the reaction HCl* → Cl* + H* on Mo(110) precovered with 10.7 O per nm², 1.12 nm² cell by harmonic transition-state theory on RPBE//rev-vdW-DF2 (remark: the layer has a lower arrangement that the search missed; any barrier to entering the layer is left out; the saddle is mainly another motion than the bond's breaking) => log10 of the reactive sticking probability at 300 °C, assuming no blocking by the layer -5.0
reaction Ni(acac)2* → Ni(CH3C(O)CC(CH3)O)(acac)* + H* on Al/Ni-terminated NiAl(110) precovered with 1.2 acac per nm², 1.64 nm² cell, acac: acetylacetonate by harmonic transition-state theory on rev-vdW-DF2 (remark: this method missed its lab check on clean surfaces' barriers; any barrier to entering the layer is left out; may be too fast, as any rise to the separated fragments isn't counted) => log10 of the reactive sticking probability at 300 °C, assuming no blocking by the layer -5.1
reaction Ru(EtCp)(dmpd)* → Ru(dmpd)* + (EtCp)* on Ru(0001) precovered with 0.6 (EtCp) per nm², 1.59 nm² cell, dmpd: 2,4-dimethylpentadienyl by harmonic transition-state theory on rev-vdW-DF2 (remark: this method missed its lab check on clean surfaces' barriers; any barrier to entering the layer is left out; DFT didn't follow the whole path; the saddle is mainly another motion than the bond's breaking; may be too fast, as any rise to the separated fragments isn't counted) => log10 of the reactive sticking probability at 300 °C, assuming no blocking by the layer -2.3
HCl(ads) → Cl(ads) + H(ads) on Rh(111) with 4.0 Cl atoms per nm² preadsorbed, surface cell area 1.01 nm² by harmonic transition-state theory on optB88-vdW//rev-vdW-DF2 (remark: the same calculation in rev-vdW-DF2 missed its lab check on clean surfaces' barriers; any barrier to entering the layer is left out; the saddle is mainly another motion than the bond's breaking) => log10 of the reactive sticking probability at 300 °C, assuming no blocking by the layer 0.0
SiH₃Br(a) → SiH₃(a) + Br(a) on Si-terminated C54-TiSi₂(111) with 17.6 atoms/nm² of predeposited Si, surface cell area 1.36 nm² by harmonic transition-state theory on optB88-vdW//rev-vdW-DF2 (remark: the same calculation in rev-vdW-DF2 missed its lab check on clean surfaces' barriers; the layer has a lower arrangement that the search missed; the surface itself rearranges; counts from the reactant's rearranged layer; the search may have missed a lower arrangement of the layer) => base-10 logarithm of the reactive sticking coefficient at 300 °C -1.5
reaction Cu(acac)2* → Cu(acac)* + acac* on Al-terminated θ-CuAl2(001) precovered with 10.9 O per nm², 1.83 nm² cell, acac: acetylacetonate by harmonic transition-state theory on r2SCAN+rVV10//rev-vdW-DF2 (remark: the same calculation in rev-vdW-DF2 missed its lab check on clean surfaces' barriers; the layer has a lower arrangement that the search missed; the surface itself rearranges; counts from the reactant's rearranged layer; the top may be too high, as its layer is in a higher form than the reactant's; only an estimate, as no saddle converged; further bonds break past the saddle) => log10 of the reactive sticking probability at 300 °C, assuming no blocking by the layer 0.0
the reaction Ir(acac)3* → Ir(acac)2* + acac* on Ir(111) precovered with 5.0 O per nm², 1.61 nm² cell, acac: acetylacetonate by harmonic transition-state theory on r2SCAN+rVV10//rev-vdW-DF2 (remark: the same calculation in rev-vdW-DF2 missed its lab check on clean surfaces' barriers; any barrier to entering the layer is left out; DFT didn't follow the whole path; may be too fast, as any rise to the separated fragments isn't counted) => log10 of the reactive sticking probability at 300 °C, assuming no blocking by the layer 0.0
reaction HCl* → Cl* + H* on Si-terminated tetragonal MoSi2(112) precovered with 8.1 Cl per nm², surface cell area 1.24 nm² by harmonic transition-state theory on rev-vdW-DF2 (remark: this method missed its lab check on clean surfaces' barriers; the layer has a lower arrangement that the search missed; the surface itself rearranges; counts from the reactant's rearranged layer; the top may be too high, as its layer is in a higher form than the reactant's; may include a further rebuilding of the surface) => log10 of the reactive sticking probability at 300 °C, assuming no blocking by the layer -7.9
elementary step WO₂* + * → WO* + O* on tetragonal WSi₂(112) with Si termination by harmonic transition-state theory on RPBE//rev-vdW-DF2 => base-10 logarithm of the reactive sticking coefficient at 300 °C 0.0
reaction Ni(acac)2* → Ni(CH3C(O)CHC(CH2)O)(acac)* + H* on Ni/Si-terminated NiSi(111) precovered with 2.6 Si per nm², 1.54 nm² cell, acac: acetylacetonate by harmonic transition-state theory on RPBE//rev-vdW-DF2 (remark: may be too fast, as any rise to the separated fragments isn't counted) => base-10 logarithm of the reactive sticking coefficient at 300 °C -23.8
dissociation of Ni(acac)2* into Ni(CH₃C(O)CHC(CH₂)O)(acac)* and H* on the Ni(111) surface, acac: acetylacetonate by harmonic transition-state theory on r2SCAN+rVV10//rev-vdW-DF2 (remark: the same calculation in rev-vdW-DF2 missed its lab check on barriers) => base-10 logarithm of the reactive sticking coefficient at 300 °C 0.0